DFT results

With B3PW91, we obtain for In2Mg4LiNaSe8 (Pm) a median energy of optical excitations of 7.154 eV.

Calculations on Bi2OS2 (Cmc21) with r²SCAN yield a median energy of optical excitations of 4.100 eV.

With rMGGAC, we obtain for BeHg3S4 (P-43m) a median energy of optical excitations of 5.974 eV.

With DD-RSH-CAM, we obtain for Bi2CaLi4 (C2/m) a median energy of optical excitations of 3.365 eV.

With HSE06, we obtain for tetragonal perovskite SnTiO3 (P4mm) a median energy of optical excitations of 7.596 eV.

Calculations on ThTlAuSeS2 (Cmcm) with HSE06 yield a median energy of optical excitations of 5.145 eV.

Calculations on lead metastannate (C2/m) with PBEsol yield a median energy of optical excitations of 6.056 eV.

Calculations on AuTlThSe3 (Cmcm) with r²SCAN yield a median energy of optical excitations of 4.425 eV.

Calculations on Zn3MgCdO5 (P1) with Hartree-Fock yield a median energy of optical excitations of 19.59 eV.

Calculations on Sn2Pb3STe4 (Imm2) with PBEsol0 yield a median energy of optical excitations of 2.841 eV.

With r²SCAN, we obtain for cadmium metastannate (R-3c) a median energy of optical excitations of 8.629 eV.

With LDA, we obtain for BiIrSe (P213) a median energy of optical excitations of 2.471 eV.